Task: estimate the r2SCAN+rVV10 result for antiparallel bilayer SnS2 sliding from AbC AcB to AbC BaC stacking (at 4 GPa vertical pressure, sites listed from the bottom up, capitals for anions) (remark: not checked against measurements).
Answer: 2D elastic stiffness constant C11 of the monolayer 81.4 N/m and 2D elastic stiffness constant C12 of the monolayer 19.9 N/m